With r2SCAN+rVV10, we obtain for a germanium substitutional on indium (GeIn) (site 1 of 4) in In<sub>4</sub>AlSb<sub>5</sub> (space group Cm) (1 of 12 replaced) (remark: doubtful: it includes the strain energy of another functional's geometry) a substitution energy of 1.16 eV.

With r2SCAN meta-GGA, we obtain for a phosphorus substitutional on sulfur (PS) (next to 2 Cd and 4 Mg) in MgCdS<sub>2</sub> (space group P4/mmm) (1 of 16 replaced) (remark: doubtful: the moment doesn't fit the electron count, so bands are partly filled on this k-mesh) a net spin moment of the cell of 0.629 μB and a largest spin moment on one atom of 0.141 μB.